## GaLuO3 in Cm, In substituting for Lu (4-fold site), 1 in 6
r2SCAN results
calculated widest gap near the Fermi level: 2.734 eV
calculated gap between filled and empty levels: 2.734 eV